Calculated properties

* Pb5S6Sn (C2/m): PBE (remark: doubtful: it includes the strain energy of another functional's geometry) formation energy -0.53 eV per atom
* AgAuCuIn (P4/mmm), 2 + 2 superlattice: PET-MAD-S 1.6 (machine-learned potential) formation energy -0.04 eV per atom
* SiGeTeS3 (P1), 1 + 1 superlattice: PET-MAD-S 1.6+D3(BJ) (machine-learned potential) formation energy -0.49 eV per atom
* AgNaO (Pmmm), 1 + 1 superlattice: TPSS (remark: doubtful: it includes the strain energy of another functional's geometry) formation energy -0.67 eV per atom
* ordered Mg0.5Cd0.5SiAsP (C2), 1 + 1 superlattice: PBEsol formation energy -0.25 eV per atom
* InS, sheet: MACE-MPA-0+D3(BJ) (machine-learned potential) formation energy -0.55 eV per atom
* Hf2CN (C2/m): r²SCAN+rVV10 (remark: doubtful: it includes the strain energy of another functional's geometry) formation energy -1.64 eV per atom
* CN3Ti4 (Cmmm): MACE-MPA-0 (machine-learned potential) formation energy -1.59 eV per atom
* CoNiCu (P3m1): PBEsol formation energy 0.06 eV per atom
* Co2GeNiPdSi3 (Pm), 1 + 1 superlattice: PBE formation energy -0.44 eV per atom
* Nb2TiMoN4 (P-3m1), 2 + 2 superlattice: MACE-MPA-0 (machine-learned potential) formation energy -0.97 eV per atom
* δ2-MoN: PET-OMat-S (machine-learned potential) formation energy -0.49 eV per atom [lab value: MoN (phase not stated): formation enthalpy -17 kcal/mol]
* C6GeHfSi4 (P3m1), 1 + 1 superlattice: PET-OMat-S (machine-learned potential) formation energy -0.05 eV per atom
* ordered MgSn0.5Ge0.5O3 (Cm), 1 + 1 superlattice: PBEsol formation energy -2.06 eV per atom
* FeMnSi4W2 (Pmc2_1), 2 + 2 superlattice: RPBE (remark: doubtful: it includes the strain energy of another functional's geometry) formation energy -0.03 eV per atom
* CoFeNi (P3m1): PET-OMat-S (machine-learned potential) formation energy 0.02 eV per atom
* S2Sn, freestanding sheet: PBE+D3(BJ) formation energy -0.48 eV per atom
* Ba2Ag2BiAs (P-6m2), 1 + 1 superlattice: PBE+rVV10L formation energy -0.71 eV per atom
* AsBiNb3P2Ta (Pmm2), 1 + 1 superlattice: PET-OMAD-S (machine-learned potential) formation energy -0.58 eV per atom
* CoPtNi (P3m1): PBEsol formation energy 0.02 eV per atom
* Cs2WBr3Cl3 (R-3m), 2 + 2 superlattice: r2SCAN formation energy -1.48 eV per atom
* CoRh (P4/mmm), 1 + 1 superlattice: r2SCAN (remark: doubtful: it includes the strain energy of another functional's geometry) formation energy 0.01 eV per atom
* paraelectric LiNbO3: PBE formation energy -2.56 eV per atom [lab value: LiNbO3 (R3c): formation enthalpy -2.774 eV/atom]
* MoTaW (Fmm2): LDA formation energy -0.09 eV per atom